Computed values

diamond cubic Si (Fd-3m), Au on Si's site next to N on Si's site, charge 0, spin 1, about C3v symmetry, nucleus: Si with 4 Si at 2.34 to 2.36 Å, 3.84 Å from the atom with the most spin, mean of 6 alike
functional: PBEsol on HSE06 geometries
remark: the ground state is unsure; the isotropic part lacks core polarization
²⁹Si Fermi contact term: -8.11 MHz
A_dip(²⁹Si) (A∥ = A_iso + 2A_dip): -2.02 MHz

4H-carborundum, C-site O adjacent to Si-site P (O_C–P_Si), 4H polytype, charge +2, spin 1/2, on the hexagonal site of C and the quasi-cubic site of Si, about Cs symmetry, nucleus: Si with 4 C at 1.87 to 1.92 Å, 3.09 Å from the atom with the most spin, mean of 2 alike
functional: PBEsol on HSE06 geometries
remark: the isotropic part lacks core polarization
²⁹Si Fermi contact term: -14.0 MHz
A_dip(²⁹Si) (A∥ = A_iso + 2A_dip): -1.04 MHz

alpha-quartz SiO2 (P3221), Sn on Si's site, charge -1, spin 1/2, about C1 symmetry, nucleus: Si with 4 O at 1.57 to 1.63 Å, 3.37 Å from the atom with the most spin
functional: DD-PBE0 on HSE06 geometries
remark: a lower, rearranged state exists; the isotropic part lacks core polarization
²⁹Si Fermi contact term: -13.6 MHz
A_dip(²⁹Si) (A∥ = A_iso + 2A_dip): -0.80 MHz

beta-Si3N4 (P63/m), C on N's site next to C on Si's site, charge 0, spin 1/2, on the N site with 3 Si at a mean 1.73 Å, about Cs symmetry, nucleus: Si with 3 N at 1.72 to 1.75 Å and 1 C at 1.86 Å, 1.86 Å from the atom with the most spin
functional: DD-PBE0 on HSE06 geometries
remark: the isotropic part lacks core polarization
²⁹Si Fermi contact term: 41.1 MHz
A_dip(²⁹Si) (A∥ = A_iso + 2A_dip): -1.70 MHz